Simulation summary

- monoclinic Cs₂SnSiTe₄ (space group No. 14): r²SCAN+rVV10 formation energy -0.7 eV/atom